Computed values

With r²SCAN + transition-state theory with r²SCAN vibrations, we obtain for Al6Re (Cmcm) (stoichiometric crystal) (remark: this method missed its lab check on diffusion in compounds; a lower path may exist) a diffusion activation energy Q in the c direction at 300 °C for net transport of entire formula units (not tracer diffusion) of 4.35 eV, a log10 of the mass-transport (not tracer) diffusion coefficient of whole formula units in cm²/s at 100 °C along the c axis of -55.5, a log10 of the mass-transport (not tracer) diffusion coefficient of whole formula units in cm²/s at 300 °C along the c axis of -35.1, a log10 of the mass-transport (not tracer) diffusion coefficient of whole formula units in cm²/s at 400 °C along the c axis of -29.4, a c-axis Arrhenius prefactor of the net-transport diffusivity of formula units, non-tracer of 2000 cm²/s and an activation volume of the effective mass-transport diffusion coefficient of complete formula units, non-tracer, ∥ c of -1.12 atomic volumes.